Simulation summary

formula	case	method	remark	¹³C isotropic hyperfine parameter a$_{iso}$ [MHz]	b(¹³C) (where A∥ = a + 2b) [MHz]	atomic spin population (Voronoi partitioning) [electrons]
4H-SiC	O$_\text{C}$-V$_\text{Si}$ associate, 4H polytype, charge +1, spin 3/2, on the hexagonal site of C and the quasi-cubic site of Si, about Cs symmetry, nucleus: C with 4 Si at 1.88 to 1.90 Å, 2.9 Å from the atom with the most spin, mean of 4 alike	PBEsol on HSE06 geometries	a state with opposed spins is lower; not HSE06's ground state	5.98	1.73	0.051
cubic diamond (C)	V$_\text{C}$-H$_\text{i}$ associate, charge 0, spin 3/2, about C3v symmetry, nucleus: C with 1 H at 1.12 Å and 3 C at 1.52 Å, 2.73 Å from the atom with the most spin	PBEsol on HSE06 geometries	a state with opposed spins is lower; not HSE06's ground state	24.4	6.15	0.107